First-principles data

compound, space group, case, theory, remark, theoretical lowest direct bandgap [eV], measured
tetragonal TlF (thallium fluoride), P4/nmm, at 1 GPa, hybrid DFT (HSE06), -, 3.745, -
orthorhombic Mg2ZnCdPt2O8, Imm2, uniaxial strain ε = -0.5% along [010], hybrid DFT (HSE06), -, 2.701, -
Sc2Ti2O7, C2/m, -, PBE0, -, 6.333, -
monoclinic TeBr3, Cm, at 0.5 GPa, LC-ωPBE, -, 7.300, -
tetragonal ZnTe (zinc telluride), I4/m, -, DFT-PBEsol, -, 1.141, "ZnTe (cubic, F-43m): band gap = 2.28 eV (300 K, direct)"
rhombohedral InAl3AsP3, R3m, -, HSE12, -, 2.949, -
pseudocubic Si3P4, P-43m, "(110) biaxial strain, ε∥ = +1.5%, ε⊥ = 0", DFT (r2SCAN), -, 0.720, -
tetragonal CsKNa2Se2 (cesium potassium sodium selenide), P4mm, constrained to the CsKNa2S2 lattice, hybrid DFT (HSE06), -, 3.350, -
monoclinic PbZrO3 (lead zirconium oxide), P21/m, at 8 GPa, DFT (r2SCAN), -, 3.428, -
monoclinic Li2BiSbSe4, P2/m, -, HISS+SOC, -, 1.015, -
rocksalt MgSe, -, uniaxial strain ε = -0.75% along [111], PBE0-1/3, -, 4.774, "unstrained MgSe (zincblende, F-43m): band gap = 4.0 eV"
Zr2Te3SeCl4, Cm, +4.5% shear strain between [100] and [010], BEEF-vdW, -, 0.818, -
trigonal Ca2MgSe3 (calcium magnesium selenide), P-3m1, constrained to the Ca2MgS3 lattice, PBE0-1/3, -, 5.185, -
rhombohedral Ba4As2HBr, R-3m, "(0001) biaxial strain, ε∥ = +3%, ε⊥ = 0", DSH, -, 2.731, -
trigonal NaSrAlF6 (sodium strontium aluminum fluoride), P312, -, hybrid DFT (HSE06), doubtful: two programs disagree under PBEsol, 9.197, -
InGaAl2N4, R-3m, at 5 GPa, DD-RSH-CAM, -, 4.465, -